First-principles data

orthorhombic CaYbCo4Ge4 (calcium ytterbium cobalt germanide) (Cmmm, No. 65)
functional: PBEsol
remark: doubtful: it relaxed to a cell whose proportions differ from the given one's by over 8%
energy of formation: -0.56 eV per atom

tetragonal Pt-Pd-Cu compound PtPd2Cu (P4/mmm, No. 123)
functional: PBEsol
calculated band gap: 0.00 eV

ZnGa2O4 (Imma)
functional: HISS
bulk modulus: 223 GPa
measured: ZnGa2O4 (spinel, Fd-3m): bulk modulus = 233 GPa

monoclinic CsTl2InBr4 (cesium thallium indium bromide) (P2/m, No. 10)
functional: PET-MAD-S 1.6 (machine-learned potential)
volume: 39.6 Å³ per atom

monoclinic ZnCd3SSe2Te (Cm, No. 8)
functional: HSE06
energy of formation: -0.72 eV per atom

rhombohedral Ba-Ca-Cu-Al compound BaCaCuAl (R3m, No. 160)
functional: r²SCAN+rVV10
energy of formation: -0.11 eV per atom

CaAg2Ge2 (I4/mmm), -1% uniaxial strain along [110]
functional: PBEsol
density of states within about 0.2 eV of the Fermi level: 0.290 states/eV per atom
energy relative to the unstrained cell: 0.319 meV/atom
uniaxial stress, positive in tension: -0.644 GPa

NaLuO2 (P63/mmc)
functional: r²SCAN+rVV10
calculated smallest direct gap: 4.097 eV

SrZn2InGa (I4mm)
functional: PBEsol
density of states within about 0.2 eV of the Fermi level: 0.342 states/eV per atom
shear modulus (Hill average): 25.06 GPa
Young's modulus (Hill average): 65.23 GPa
elastic constant C11: 104.3 GPa
elastic constant C12: 16.24 GPa
elastic constant C13: 40.94 GPa

AgIrCuAl3 (P2/m)
functional: PBEsol
longitudinal speed of sound in a polycrystal: 5.215 km/s
transverse speed of sound in a polycrystal: 2.803 km/s
elastic Debye temperature: 364.1 K

Ag6CuNiIn4 (Cm)
functional: SevenNet-0 (machine-learned potential)
bulk modulus: 81 GPa

monoclinic Ti-Ta-Mo compound TiTa4Mo (C2/m, No. 12), -0.75% uniaxial strain along [100]
functional: r²SCAN+D3(BJ)-ATM+SOC
density of states within about 0.2 eV of the Fermi level: 1.208 states/eV per atom
energy relative to the unstrained cell: 0.533 meV/atom
uniaxial stress, positive in tension: -1.330 GPa